First-principles data

Task: estimate the r2SCAN+rVV10 result for (ethylcyclopentadienyl)(pyrrolyl)ruthenium adsorbed on a full inhibitor layer of bis(dimethylamino)dimethylsilane (bound by SiMe2(NMe2)2 + H* → SiC4H12N* + C2H7N; 0.7 per nm²) on methylated amorphous SiO₂ with 2.8 Si-CH₃/nm² and 1.4 OH/nm² (model of SiOCH) (A = 1.45 nm² per cell) (remark: one patch of a glass that a learned potential made; the slab may have a lower form).
Answer: shortest distance from the molecule's H to the surface's O 2.33 Å, precursor Ru height above the top non-hydrogen atom of the undisturbed layer 0.2 Å and Bader charge of the adsorbate 0.00 e